{"compound": "indium zinc oxide (amorphous, 2 In per 1 Zn)", "system": "In atom (bonded to 5 O; 2.63 Å from the defect) at two interstitial H from a split H2 (charge 0; as one H on metal and a hydroxyl; the metals nearest to either H are Zn at 1.7 Å, In at 2.1 Å, In at 2.6 Å, In at 2.8 Å and In at 2.9 Å)", "method": "r2SCAN meta-GGA", "remark": "such values missed their lab check, which had only other elements; a learned potential made the glass", "¹¹⁵In nuclear quadrupole coupling constant (C_Q) [MHz]": -317, "EFG asymmetry parameter η": 0.24}